hydrogen-decorated oxygen vacancy close to the a-Al2O3/bixbyite-In2O3(001) interface, in the amorphous Al2O3, 0.0 Å away from interface 2 | r2SCAN (remark: one site in one model; a nearby site is lower; a lower state of another sort isn't counted; the passivant doesn't stay bonded at the defect; its depth differs with its charge; not checked against measurements) | H binding energy at fixed charge state q = +1 (free-atom reference, positive = bound): 3.71 eV